CsOH (Pnma) / DFT (r2SCAN) / calculated band gap 4.53 eV
Au3H9KNa2 (#139) / hybrid DFT (HSE06) / calculated band gap 1.16 eV
RbAlSiTe4 (I222) / DD-r2SCANH with spin-orbit coupling / calculated band gap 2.26 eV
Li2BAsO4 (Cc) / DFT (r2SCAN) / calculated band gap 5.01 eV
Cs2PdP2 (Cmcm) / DD-r2SCANH with spin-orbit coupling / calculated band gap 1.78 eV
Na2Se4SiTl2 (#4) / r2SCAN+rVV10 / calculated band gap 2.06 eV
α-gallium germanium telluride / hybrid DFT (HSE06) / calculated band gap 0.89 eV
potassium dihydrogen phosphate (#43) / r2SCAN+rVV10 / calculated band gap 6.29 eV [experimental value: KH2PO4 (I-42d): band gap 6.95 eV (298 K)]
CdKP3Zn3 (#160) / hybrid DFT (HSE06) / calculated band gap 0.59 eV
Al3F13In2K2 (#2) / r2SCAN+rVV10 / calculated band gap 2.69 eV
Ba3In2O9W (#164) / DFT (r2SCAN) / calculated band gap 2.85 eV
InNaS2 (#122) / DFT (r2SCAN) / calculated band gap 2.52 eV [experimental value: InNaS2 (R-3m): band gap 2.3 eV]